DFT results

- As2 Cr1(110) in Cmc2₁, #36, thickness t = 8.8 Å: BLYP (remark: doubtful: it includes the strain energy of another functional's geometry) surface energy γ 0.57 J/m2
- cementite-type Cr₃C: r²SCAN+rVV10 DOS near E_F (about ±0.4 eV) 0.758 states/eV per atom
- ScNiC2, (100) film, about 8 Å thick, with Fe for the outermost Ni: HSE06 DOS near E_F (about ±0.2 eV) 0.280 states/eV per atom, spin polarization ratio near the Fermi energy -39.41 %, largest on-site spin moment 2.891 μ_B
- Al3 N8 Sc5 in R-3m, #166, carbon replacing nitrogen (C_N) (site 3 of 4), 4.17% C-doped: HSE06 (remark: doubtful) total spin magnetic moment of the cell 0.333 μ_B, largest on-site spin moment 0.122 μ_B
- Ni1 P2 W1 in P6₃/mmc, #194: PBEsol formation energy per atom -0.57 eV atom⁻¹
- Pd3 Pt3 Y2 in Pmmm, #47, zinc replacing platinum (Zn_Pt) (site 3 of 3), 1 out of 12: HSE06 substitutional energy -0.19 eV
- Pt1 Rh2(100) in I4/mmm, #139, thickness t = 9.5 Å: HSE12 E_vac − E_F 4.78 eV
- Ca1 Hg1 I2(11-20) in R-3m, #166, thickness t = 6.6 Å: LDA calculated min. direct gap 3.300 eV